First-principles data

compound	space group	case	theory	result
AsBiPt	P213, #198	-	SevenNet-l3i5 (machine-learned potential)	ν_VRH 0.393; longitudinal wave velocity of the polycrystalline aggregate 3.245 km s⁻¹; transverse sound velocity vt of the polycrystalline aggregate 1.365 km s⁻¹; Debye temperature from elastic wave velocities 163.1 K
CoGa2	Cmcm	(001) surface, 22.4 Å film	r2SCAN+rVV10	density of states N(E) averaged over approximately EF ± 0.2 eV 0.422 states/eV per atom